DFT results

Formula; Symmetry; System; Functional; Volume [Å³ per atom]
CdGa3; Cmmm; -; GGA-PBEsol; 18.7
CuAg3Se2; R32, rhombohedral; -1% biaxial strain in the (11-20) plane; DFT-LDA; 19.4
BaSiSb2O8; C2/m, monoclinic; -; HSE06 hybrid DFT; 14.8
BiZn2Cs2P; P-6m2, hexagonal; -; r2SCAN meta-GGA; 34.1
ordered RuNiCuAl0.5Ga0.5; P4mm, tetragonal; -; GGA-PBEsol; 12.1
BaYCu2Ga2; P-3m1; -; PET-MAD-S 1.6 (machine-learned potential); 22.6
NbP2; C2/m; -1% biaxial strain in the (010) plane; HISS; 15.3
xenon; Fmmm, orthorhombic; -; HSE06+D3; 79.0